{"compound": "BiAuTe", "space_group": "C2/c, No. 15", "method": "r2SCAN+rVV10", "density [g/cm³]": 10.39, "cohesive energy [eV/atom]": 3.08, "states at Fermi level [per eV per atom]": 0.022}
{"compound": "InTeF7", "space_group": "P-1, No. 2", "method": "r2SCAN+rVV10", "formation energy [eV per atom]": -2.44}
{"compound": "BaSr2Cl6", "space_group": "I4/mmm, No. 139", "method": "r2SCAN+rVV10", "formation energy [eV per atom]": -2.81}
{"compound": "Ca3SbN", "space_group": "Pm-3m", "method": "r2SCAN+rVV10", "density [g/cm³]": 3.77, "cohesive energy [eV/atom]": 4.18}
{"compound": "Na3CuFe2O6", "space_group": "C2/m", "method": "r2SCAN+U", "magnetic moment [μB per atom]": 0.00}
{"compound": "CoFe2Se4", "space_group": "P21/m, No. 11", "method": "DFT-r2SCAN", "density [g/cm³]": 4.83, "cohesive energy [eV/atom]": 3.75, "states at Fermi level [per eV per atom]": 0.296}
{"compound": "Sr2CuZnO4", "space_group": "P4/mmm, No. 123", "method": "DFT-r2SCAN", "magnetic moment [μB per atom]": 0.00}
{"compound": "La5Fe2B6", "space_group": "R-3m, No. 166", "method": "DFT-r2SCAN", "density [g/cm³]": 6.38, "energy above competing phases [meV/atom]": 21, "cohesive energy [eV/atom]": 5.43, "states at Fermi level [per eV per atom]": 0.44}
{"compound": "Mg3MnNi2", "space_group": "Fd-3m, No. 227", "method": "DFT-r2SCAN", "formation energy [eV per atom]": -0.17}
{"compound": "ZrCCl8", "space_group": "P-1, No. 2", "method": "r2SCAN+rVV10", "volume [Å³ per atom]": 26.4}
{"compound": "KIrTaO6", "space_group": "Imm2, No. 44", "method": "r2SCAN+rVV10", "volume [Å³ per atom]": 15.0}
{"compound": "Re3S3ICl2", "space_group": "P-1, No. 2", "method": "DFT-PBE", "magnetic moment [μB per atom]": 0.00}
{"compound": "PbSO4", "space_group": "C2/m, No. 12", "method": "DFT-PBE", "density [g/cm³]": 4.66, "cohesive energy [eV/atom]": 4.49, "measured": "PbSO4 (Pnma): cohesive energy 2390.4 kJ/mol (298 K); PbSO4 (anglesite, Pnma): density 6.4 g/cm³ (specific gravity)"}
{"compound": "Li3B2", "space_group": "P-6m2", "method": "DFT-r2SCAN", "formation energy [eV per atom]": -0.14}
{"compound": "LiScS2", "space_group": "R-3m", "method": "r2SCAN+rVV10", "density [g/cm³]": 2.72, "energy above competing phases [meV/atom]": -90, "cohesive energy [eV/atom]": 5.04}
{"compound": "ZnMnO2", "space_group": "Pna21", "method": "DFT-r2SCAN", "formation energy [eV per atom]": -1.76}